Formula & Case & Theory & Remark & ΔQ relative to Cu self-diffusion (ΔE$_{m}$ − E$_{b}$, vacancy mechanism, E$_{b}$ > 0 for attraction) [eV] \\
\hline
molybdenum in place of an copper atom in amorphous Cu$_{50}$Zr$_{50}$ & mean value over the sites sampled & PBEsol on r2SCAN geometries & the same calculation in r2SCAN missed its lab check; a learned potential made the glass; some hops end in hardly any well; some hops differ from the host atom's; only 1 site gave a value; sites were chosen for an easy hop of the host's atom & -0.51 \\
aluminum in place of an copper atom in amorphous Cu$_{50}$Ta$_{50}$ & mean value over the sites sampled & r2SCAN & this method missed its lab check; a learned potential made the glass; only 2 sites gave a value; sites were chosen for an easy hop of the host's atom & -0.18 \\